First-principles data

triclinic ordered HfS0.8Se1.2 in No. 2, As_S defect (site 2 of 2), 1-in-8 replacement | PET-OMat-S+D3(BJ) (machine-learned potential) | substitution energy E_sub 2.65 eV